Simulation summary

When Ca2TaN3(100) surface (space group Cmc2_1) is calculated with r²SCAN, the ionization energy is 3.1 eV.

When the (0001) surface of LiYO2 (space group R-3m) is calculated with r²SCAN, the ionization energy is 4.8 eV.

When CaCoO2(10-14) surface (space group R-3m) is calculated with r²SCAN, the ionization energy is 3.2 eV.

When CsGe(100) surface (space group P-43n) is calculated with r²SCAN, the ionization energy is 2.4 eV.

When barium zinc tungstate(110) surface (space group Fm-3m) is calculated with r²SCAN, the ionization energy is 5.8 eV.

We ran r²SCAN on In2Ge2S5(010) surface (space group Pna2_1) and found that its ionization energy is 5.8 eV.

We ran r²SCAN on OsIrSiP7(010) surface (space group Pc) and found that its ionization energy is 5.5 eV.

We ran r2SCAN+rVV10 on the (100) surface of BiIn2O3F3 (space group Pbcm) and found that its ionization energy is 6.8 eV.

We ran r²SCAN on the (100) surface of UO3 (space group Pm-3m) and found that its ionization energy is 7.1 eV.

We ran r²SCAN on K3Sr2Ca2Bi3F20(001) surface (space group I4_1/amd) and found that its ionization energy is 7.0 eV.

We ran r2SCAN+rVV10 on the (010) surface of GeSi3C4 (space group Pmn21) and found that its ionization energy is 5.6 eV.

We ran r2SCAN+U on NiMnAl2O6(110) surface (space group P-1) and found that its ionization energy is 6.7 eV.

When Ba2SiH4(310) surface (space group Imm2) is calculated with r2SCAN+rVV10, the ionization energy is 3.0 eV.

When the (110) surface of Cu2ZnSiS4 (space group Cmcm) is calculated with r²SCAN, the ionization energy is 5.1 eV.

In the lab, C70 (fullerite) shows an ionisation energy of 6.4 eV (UPS). We ran r2SCAN+rVV10 on carbon(101) surface (space group Immm) and found that its ionization energy is 5.5 eV.

We ran r²SCAN on La7IrO12(0001) surface (space group R-3) and found that its ionization energy is 4.8 eV.